Pb2NI (R-3m) by PET-MAD-S 1.6 (machine-learned potential) → shear modulus (VRH average) 19.54 GPa, Young's modulus (Voigt–Reuss–Hill average) 52.13 GPa, elastic modulus C11 72.22 GPa, elastic modulus C12 46.80 GPa, elastic modulus C13 35.09 GPa, elastic modulus C33 92.77 GPa
FeNi₂O₃ (No. 164) by SevenNet-l3i5 (machine-learned potential) (remark: not the ground state) → min. optical phonon freq. at Γ (imag. as negative) 142.0 cm-1
kyanite (Al₂SiO₅) by HSE06@PBE → calculated electronic band gap 7.6 eV [lab value: band gap 9.4 eV (kyanite, 300 K, normal-incidence specular reflectance)]
cubic CaTiO₃ (No. 221) by DFT (PBE) → min. optical phonon freq. at Γ (imag. as negative) -141.3 cm-1
Ir₁₁Ni (No. 187), P = 6 GPa by DFT (r2SCAN) → V/N 14 Å^3/atom
LiNiSn₂ (No. 164) by DFT (PBE) → min. optical phonon freq. at Γ (imag. as negative) 114.8 cm-1
IrPd₂Ni₅Si₈ (No. 6) by r²SCAN+SOC → average DOS within approximately ±0.4 eV of the Fermi level 0.286 states/eV per atom
TiSi₃O₈ (No. 160) by DFT (r2SCAN) (remark: doubtful: it includes the strain energy of another functional's geometry) → ΔHf -3.0 eV/atom
B2 AlRu, -3% [111] uniaxial strain by SevenNet-l3i5 (machine-learned potential) → strain energy 6.672 meV atom⁻¹, uniaxial normal stress (compression negative) -5.712 GPa
SmVB₄ (No. 55) by DFT (PBE) → a 6.063 Å, unit cell dimension b 11.74 Å, c 3.515 Å
CoPd₅Cl₂, free-standing 2D crystal by hybrid DFT (HSE06) → magnetic moment 0.6 μB/atom
Y₃Ga₂Al₃N₈ (No. 6) by DFT (PBEsol) → directional harmonic mean hole mass ⟨1/mh*⟩⁻¹ 1.519 mₑ
Si₄C (No. 8), ε_biax = +1% in the (0001) plane, all other strains zero by DFT (r2SCAN) → average DOS within approximately ±0.2 eV of the Fermi level 0.080 states/eV per atom
GeI2, sheet by hybrid DFT (HSE06) → electron affinity 3.7 eV
ordered Ge₂.₅Si₀.₅N₄ (No. 6), +1% strain along the [010] axis, no transverse cell relaxation by DFT (LDA) → directional harmonic mean hole mass ⟨1/mh*⟩⁻¹ 1.549 mₑ
MgScGaC₂ (No. 115) by DFT (PBE) → V/N 15 Å^3/atom